{"formula": "bare Si(100), with buckled dimers (p(2×2))", "case": "surface Si atom (bonded to 3 Si, and to C of the adsorbate; 0.4 Å below the adsorbate-free surface's top heavy atom) beside intact adsorbed hexafluoroacetylacetone (enol), coverage 0.85 per nm²", "xc": "PBEsol ΔSCF on r2SCAN+rVV10 geometries", "remark": "its lab check passed, but had no case like this", "Si 2p3/2 core-electron binding energy (CEBE) from the adsorbate-free substrate's vacuum level on a scale anchored to one measured line [eV]": 104.63, "ΔBE(Si 2p3/2) vs. the substrate peak [eV]": 0.29}